According to r²SCAN, Mo3N2 (R-3c) has a basal-plane resistivity due to electron-phonon scattering at 300 K of 41.87 micro-ohm cm, a c-axis electron-phonon resistivity at 300 K of 66.20 micro-ohm cm, an electron-phonon coupling constant λ of 0.889 and an electron mean free path (EMFP) at 300 K of 2.528 nm.

At the r2SCAN+rVV10 level, ordered Zr0.5Ti0.5NiGe2 (P4mm) (at 15 GPa) shows an atomic volume of 13.8 Å3/atom.

According to HSE06, BaPdHgGa (R3m) has a calculated Eg of 0.00 eV.

At the r2SCAN+D3(BJ) level, ordered InSe2.5S0.5 (P1) (remark: doubtful) shows a directional harmonic mean hole mass ⟨1/mh*⟩⁻¹ of 0.933 m0.

At the r²SCAN level, MgSnF6 (Fm-3m) (remark: without LO-TO splitting) shows a highest Γ-point phonon frequency of 661 cm^-1.

According to HSE06, Sc3In3GaN7 (R3m) (-0.5% biaxial strain in the (0001) plane) has a calculated direct band gap of 2.018 eV.

According to r²SCAN, Ta3CN2 (Cm) has an electron-phonon coupling constant λ of 0.370 and an electron mean free path (EMFP) at 300 K of 5.188 nm.

According to PET-OMat-S (machine-learned potential), HfTiNi3W (R3m) has a vt (polycrystal) of 2.313 km s⁻¹ and a Debye temperature from elastic wave velocities of 317.6 K.